DFT results

At the r²SCAN+rVV10 level, Hf₀.₅Zr₀.₅O₂ (polar orthorhombic Pca2₁) doped with Ho on 12.5% of the cation sublattice and charge-balanced by vacancies on 3.12% of O sites (0 GPa, Hf₁₄Zr₁₄Ho₄O₆₂ quasirandom supercell, single configuration, single domain, 1-axis on the long axis, 3-axis on the polarization vector as defined from cubic fluorite) (remark: functionals disagree widely) shows a clamped-ion piezoelectric stress constant e33 of 0.50 C m⁻² and an internal-strain part of the piezoelectric stress constant e33 of -1.24 C m⁻².
According to r²SCAN+rVV10, Hf₀.₇₅Zr₀.₂₅O₂ (polar orthorhombic Pca2₁) doped with Gd on 12.5% of the cation sublattice and charge-balanced by vacancies on 3.12% of O sites (0 GPa, Hf₂₁Zr₇Gd₄O₆₂ quasirandom supercell, single configuration, single domain, 1-axis on the long axis, 3-axis on the polarization vector as defined from cubic fluorite) has a clamped-ion piezoelectric stress constant e33 of 0.50 C m⁻², an internal-strain part of the piezoelectric stress constant e33 of -1.34 C m⁻² and a clamped-ion C33 of 424 GPa.
At the r²SCAN+rVV10 level, charge-compensated La/Gd co-doped polar orthorhombic Hf₀.₅Zr₀.₅O₂ (Pca2_1) with La on 6.25% and Gd on 6.25% of cation sites and vacancies on 3.12% of O sites (0 GPa, Hf₁₄Zr₁₄La₂Gd₂O₆₂ quasirandom supercell, single configuration, single domain, 1-axis on the long axis, 3-axis on the polarization vector as defined from cubic fluorite) shows a clamped-ion piezoelectric stress constant e33 of 0.50 C m⁻², an internal-strain part of the piezoelectric stress constant e33 of -1.51 C m⁻² and a clamped-ion C33 of 412 GPa.
According to r²SCAN+rVV10, wurtzite AlN with 25% Sr and 25% Ge on the cation sublattice (0 GPa, Al₂₄Sr₁₂Ge₁₂N₄₈ quasirandom supercell, single configuration, one polar domain) has a clamped-ion piezoelectric stress constant e33 of -0.53 C m⁻², an internal-strain part of the piezoelectric stress constant e33 of 1.25 C m⁻² and a clamped-ion C33 of 355 GPa.